10-µm 4H-BN drift region doped at 1×10^16 cm^-3; VASP (mBJ); breakdown voltage VB: 5640 V; E_max at breakdown: 6.96 MV/cm; electron drift speed at breakdown: 0.913 10⁷ cm/s